1. EI channel yielding rearranged [N(Si(CH3)3)2]⁺ and neutral SiF₃ from gas-phase SiF₃(N(Si(CH3)3)2), with 2 electrons outgoing, hmds: bis(trimethylsilyl)amido: PBE0-D3(BJ)//ωB97X-D3(BJ) (remark: not checked against measurements) 0 K thermochemical limit for the reaction 10.78 eV